Computed values

According to vdW-DF-cx, Ir2Co3 [I4/mmm] has a density of states within about 0.2 eV of the Fermi energy of 1.184 states/eV per atom, a DOS spin polarization near E_F of -30.09 % and a maximum spin magnetic moment on a single atom of 1.644 μB.
At the SevenNet-0 (machine-learned potential) level, Ga4GeSe3 [P2/c] shows an enthalpy of formation of -0.25 eV per atom.
At the MACE-MPA-0 (machine-learned potential) level, Zr2Fe3Co [P6_3/mmc] shows a G_H of 49.61 GPa, a Hill Young's modulus E_H of 133.8 GPa, a stiffness matrix element C11 of 225.7 GPa, a stiffness matrix element C12 of 117.9 GPa, a stiffness matrix element C13 of 103.4 GPa and a stiffness matrix element C33 of 224.2 GPa.
At the TM level, Mn3PO7 [R3m] shows a total magnetic moment per atom of 1.09 μB per atom.
Measurements on unstrained TiGe2 (Fddd) find a band gap of 0 eV (metallic, no gap). According to WC, C54 TiGe2 [Fddd] (+1% biaxial strain in the (010) plane) has a calculated E_gap of 0.00 eV.
At the r2SCAN level, PdPt2AgO6 [Cmmm] (+0.8% biaxial strain in the (001) plane) shows a largest Ag–ligand distance in the first coordination shell of 2.561 Å and a perpendicular strain ε_⊥ along the (001) normal of -0.771 %.
According to optB88-vdW, NaGeBiTe3 [P3m1] has an effective mass of electrons of 0.17 m_e.
According to PBEsol, HfZr2Co9 [R-3m] (-2% biaxial strain in the (0001) plane) has a cell volume per atom of 12.1 Å3/atom.
At the r2SCAN level, NiAs-type ScTe [P63/mmc] shows a cell volume per atom of 25.7 Å3/atom.
According to BEEF-vdW, La6PAs5 [C2/m] has a density of states within about 0.4 eV of the Fermi energy of 0.137 states/eV per atom.
At the PBEsol level, PtPdSi2 [Fm-3m] shows a density of states within about 0.2 eV of the Fermi energy of 0.308 states/eV per atom and a Fermi-surface average of v_F of 9.361 10⁵ m/s.
At the LAK level, CdMg4O5 [I4/mmm] (remark: doubtful: it includes the strain energy of another functional's geometry) shows an enthalpy of formation of -2.58 eV per atom.
At the optB88-vdW level, Pd5AuCu8 [Amm2] shows a cell volume per atom of 13.6 Å3/atom.
At the r2SCAN50 level, MgC2 [P42/mnm] (-0.75% biaxial strain in the (110) plane) shows a calculated E_gap of 6.46 eV.
According to HSE06, La2S2HF [P-6m2] (on the lattice of La2Se2HF) has a K_0 of 63 GPa.
At the PBEsol level, Ag4SnSiS6 [Cm] shows a cell volume per atom of 22.0 Å3/atom.